First-principles data

At the PBEsol+D4 level, CsHS in P21/m shows a calculated band gap of 3.16 eV.
According to DFT-HSE06, Na2UF8 in I4/mmm (+3.6% biaxial strain in the (001) plane, other dimensions held) has a calculated band gap of 4.88 eV.
At the B3PW91 level, UO2Br in Cmcm (uniaxial [100] strain of +2.4%, laterally clamped) (remark: doubtful) shows a calculated band gap of 2.54 eV.
At the vdW-DF-cx level, RhPdAs in P4/nmm (+1.6% uniaxial strain along [100]) shows a calculated band gap of 0.00 eV.
At the DFT-r2SCAN level, Ca2Pd3O5 in Cmmm (under 15 GPa) shows a calculated band gap of 0.00 eV.
At the M05 level, Bi4Ta2O11 in P-1 shows a calculated band gap of 4.93 eV.
At the DFT-HSE06 level, Rb2Sc2Bi2Se in I4/mmm shows a calculated band gap of 0.00 eV.
At the DFT-HSE06 level, MgPdPtGe2 in I-4m2 shows a calculated band gap of 0.00 eV.